First-principles data

vdW-DF-cx predicts that the (001) surface of ScAgSe2 (P212121) (6.5 Å film) (remark: doubtful: it includes the strain energy of another functional's geometry) has a surface energy of 0.63 J m⁻².
PBEsol gives substitutional platinum on the palladium site (Pt_Pd) (4-fold site) in BaPd2P2 (Cmme) (1/12 substitution) a DOS within ~0.4 eV of EF of 0.517 states/eV per atom.
HSE06 gives a film with its surfaces parallel to the (100) planes of Pt8Al (approximately 8 Å thick, {110} in cubic notation, with palladium replacing the outermost platinum) a DOS within ~0.2 eV of EF of 0.862 states/eV per atom.
PBEsol gives the (100) surface of In5As2Sb3 (C2/m) (11.9 Å film) (remark: doubtful: the cells may differ in a second way, such as a distortion that only some of them made, so their differences needn't come from the stated change) an average nearest-neighbor distance ⟨dNN⟩ of 2.791 Å.